First-principles data

- amorphous HfO$_2$ with 6.7 OH per 100 Å² of surface, reaction [CHO2]* + HfCl4 → Cl* + [CHO2]HfCl3* at a full inhibitor layer of HCOOH (bound by HCOOH + OH* → CHO2* + H2O; 6.7 per nm²), 1.19 nm² cell, gas at 10 Pa: transition-state theory on HSE06-D3(BJ)//r2SCAN+rVV10 (remark: not checked against measurements; from a constrained structure, not a true saddle; no saddle was found; one patch of a glass that a learned potential made; with estimated vibrations) log10 of the forward rate per site in s⁻¹, ignoring the reverse reaction (250 °C) 4.0